{"compound": "Hf₂ZrTi₂S₁₀", "system": "2D sheet, uniaxial strain of -0.5% in the sheet plane, transverse to the shortest primitive vector", "method": "PBEsol", "computed band gap [eV]": 0.5}
{"compound": "CuAlSiSe₄", "space_group": "I4̄", "system": "under biaxial strain of +1.5% in the (001) plane", "method": "PBE", "computed band gap [eV]": 1.6}
{"compound": "CuBeN", "space_group": "P2₁/c", "method": "HSEsol", "computed band gap [eV]": 1.5}
{"compound": "Li₅ZrNAs₂", "space_group": "P4/mmm", "method": "PBEsol", "computed band gap [eV]": 0.0}